compound	symmetry	functional	remark	photon energy at which the direct absorption coefficient reaches 1 μm⁻¹ [eV]	calculated onset–gap separation (E_onset − E_gap) [eV]	photon energy at which the direct absorption coefficient reaches 10 μm⁻¹ [eV]	α at 589 nm (direct transitions only) [per μm]	ideal solar cell efficiency η (thickness L = 0.5 μm, direct absorption) [%]
MnNiO6Ti2	R3	r²SCAN+U shifted to the HSE06 gap	-	3.42	0.02	3.56	0.00	1.6
Cl9K3Mn2Sr	P-3m1	r²SCAN+U+rVV10 shifted to the HSE06 gap	-	5.56	0.15	6.13	0.00	0.0
K3Ac3NpS8	R-3m	r²SCAN+rVV10 shifted to the HSE06 gap	-	3.71	0.76	4.03	0.00	1.1
InGeF7	P21	r²SCAN shifted to the HSE06 gap	-	5.92	0.17	7.26	0.00	0.0
CsCmO2	P6_3/mmc	r²SCAN shifted to the HSE06 gap	-	3.52	0.11	4.48	0.00	1.1
Bi2CrO6Sc	P2_1/c	r²SCAN+U shifted to the HSE06 gap	-	3.81	0.43	4.02	0.00	0.2
CuF8SrZn2	Cmmm	r²SCAN shifted to the HSE06 gap	-	6.35	1.92	6.71	0.00	0.0
Br6CaNaSm	P-31c	r²SCAN+rVV10 shifted to the HSE06 gap	4f levels left out	5.39	0.26	5.54	0.00	0.0
FeO8P2Tl	I-4m2	r²SCAN+U shifted to the HSE06 gap	-	3.49	0.13	3.64	0.00	1.3
TaClF8	Pcca	r²SCAN+rVV10 shifted to the HSE06 gap	-	5.72	0.11	6.82	0.00	0.0
As2EuLiO7	P1	r²SCAN shifted to the HSE06 gap	-	3.88	0.06	8.30	0.00	0.1
C7H13NO2S2	P2_1	r²SCAN+rVV10 shifted to the HSE06 gap	-	5.66	0.30	6.83	0.00	0.0